Simulation summary

H3O⁺-assisted hydrolysis of Al(NH2)2(NH3)–NHAl(NH2)2(NH3) (a cluster mimicking AlN) at the Al–N bond in water, 3 further explicit waters, etchant at 1 mol/L, hydrolysis / r²SCAN-D4/SMD//B3LYP-D4 (remark: this method missed its lab check; the change with temperature is unreliable; the metal has fewer neighbors than in many solids, so may react far more easily than its film; the metal may hold too few waters; ωB97M-V's barriers on metals are below measured ones; forms with a further bridge, which can be much lower, were left out) / log10 of the Eyring rate per bond in s⁻¹ (80 °C, 1 mol/L of etchant) 5.1 / log10 of the Eyring rate per bond in s⁻¹ (160 °C, 1 mol/L of etchant) 6.6
attack of two HF molecules in water that cleaves the Ga–O bond of Ga(OH)2(H2O)-OGa(OH)2(H2O) (a molecular model of Ga2O3), 3 further explicit waters, etchant at 1 mol/L, its parts already together, a path on which the metal first binds the new group / ωB97M-V/C-PCM//B3LYP-D4 (remark: this method missed its lab check; the change with temperature is unreliable; the metal has fewer neighbors than in many solids, so may react far more easily than its film; the metal may hold too few waters; ωB97M-V's barriers on metals are below measured ones; forms with a further bridge, which can be much lower, were left out) / log10 of the Eyring rate per bond in s⁻¹ (80 °C, 1 mol/L of preassociated etchant) 6.2
the aqueous cleavage of the Si-O bond of Si(OSiH3)(OH)2-OSiH3 (a cluster model of SiO2) by F⁻, 4 further explicit waters, etchant at 1 mol/L, associative path / PBE0-D3(BJ)/SMD//B3LYP-D4 (remark: this method missed its lab check; the change with temperature is unreliable) / log10 of the Eyring rate per bond in s⁻¹ (80 °C, 1 mol/L of etchant) 2.1
reaction in which H2F3⁻ cleaves the Si–O bond of the borosilicate glass model fragment Si(OH)3-OB(OH)2 in an aqueous medium, 3 further explicit waters, etchant at 1 mol/L, associative path / PBE0-D3(BJ)/SMD//B3LYP-D4 (remark: this method missed its lab check; the change with temperature is unreliable) / log10 of the Eyring rate per bond in s⁻¹ (80 °C, 1 mol/L of etchant) 5.3
the aqueous cleavage of the Si-N bond of Si(SiH3)2(NH2)-NHSiH3 (a cluster model of silicon-rich nitride) by water (helped by H3PO4), 3 further explicit waters, etchant at 1 mol/L, associative path / PBE0-D3(BJ)/SMD//B3LYP-D4 (remark: this method missed its lab check; the change with temperature is unreliable; probably overstates the barrier, as another protonated group would leave first; ωB97M-V's Si-N barriers are far below those from measured etch rates) / log10 of the Eyring rate per bond in s⁻¹ (80 °C, 1 mol/L of etchant) 6.4 / log10 of the Eyring rate per bond in s⁻¹ (160 °C, 1 mol/L of etchant) 7.5
the aqueous cleavage of the Si-O bond of Si(OH)2F-OSiH3 (a cluster model of SiO2) by HF, 4 further explicit waters, etchant at 1 mol/L, associative path / PBE0-D3(BJ)/SMD//B3LYP-D4 (remark: this method missed its lab check; the change with temperature is unreliable) / log10 of the Eyring rate per bond in s⁻¹ (80 °C, 1 mol/L of etchant) 5.1
wet chemical oxidation of the In-P bond in InP (cluster model In(OH)2(H2O)-PH2) by aqueous H2O2, 3 further explicit waters, etchant at 1 mol/L, multistep oxidation / ωB97M-V/SMD//B3LYP-D4 (remark: this method missed its lab check; the change with temperature is unreliable; B3LYP-D4 and ωB97M-V disagree, so the saddle may be misplaced; probably too high, as this functional overestimates saddles with a long O-O bond; the metal has fewer neighbors than in many solids, so may react far more easily than its film; the metal may hold too few waters; ωB97M-V's barriers on metals are below measured ones) / log10 of the Eyring rate per bond in s⁻¹ (80 °C, 1 mol/L of etchant) -5.3
Sc–O bond cleavage in Sc(OH)F(H2O)-OSc(OH)2(H2O) (a cluster model of Sc2O3) by F⁻ in aqueous solution, 3 further explicit waters, etchant at 1 mol/L, a path on which the metal first binds the new group / PBE0-D3(BJ)/SMD//B3LYP-D4 (remark: this method missed its lab check; the change with temperature is unreliable; the metal has fewer neighbors than in many solids, so may react far more easily than its film; the metal may hold too few waters; ωB97M-V's barriers on metals are below measured ones; forms with a further bridge, which can be much lower, were left out) / log10 of the Eyring rate per bond in s⁻¹ (80 °C, 1 mol/L of etchant) 6.6
acid attack by aqueous H3O⁺ on Si(OH)3-OH that hydrolyzes its Si-O bond, 6 further explicit waters, etchant at 1 mol/L, associative path / PBE0-D3(BJ)/SMD//B3LYP-D4 (remark: this method missed its lab check; the change with temperature is unreliable; probably too high, as the hydronium must stay beside the bond) / log10 of the Eyring rate per bond in s⁻¹ (80 °C, 1 mol/L of etchant) 1.8 / log10 of the Eyring rate per bond in s⁻¹ (160 °C, 1 mol/L of etchant) 1.9
bond-cleaving attack of HF, accompanied by H3PO4, on the Si–N bond of the Si3N4 cluster model Si(NHSiH3)2(NH2)-NHSiH3 in water, 3 further explicit waters, etchant at 1 mol/L, its parts already together, associative path / LC-ωPBE-D3(BJ)/SMD//B3LYP-D4 (remark: this method missed its lab check; the change with temperature is unreliable; ωB97M-V's Si-N barriers are far below those from measured etch rates) / log10 of the Eyring rate per bond in s⁻¹ (80 °C, 1 mol/L of preassociated etchant) 7.3 / log10 of the Eyring rate per bond in s⁻¹ (160 °C, 1 mol/L of preassociated etchant) 6.9
the aqueous cleavage of the Si-H bond of SiH2(NH2)-H (a cluster model of hydrogen-rich nitride or polysilazane) by F⁻, 3 further explicit waters, etchant at 1 mol/L, associative path / r²SCAN-D4/SMD//B3LYP-D4 (remark: this method missed its lab check; the change with temperature is unreliable) / log10 of the Eyring rate per bond in s⁻¹ (80 °C, 1 mol/L of etchant) 3.1
aqueous cleavage of the Si-Si bond of Si(NH2)3-SiH3 (a cluster model of silicon-rich nitride) by F⁻, 3 further explicit waters, etchant at 1 mol/L, associative path / PBE0-D3(BJ)/SMD//B3LYP-D4 (remark: this method missed its lab check; the change with temperature is unreliable) / log10 of the Eyring rate per bond in s⁻¹ (80 °C, 1 mol/L of etchant) 2.0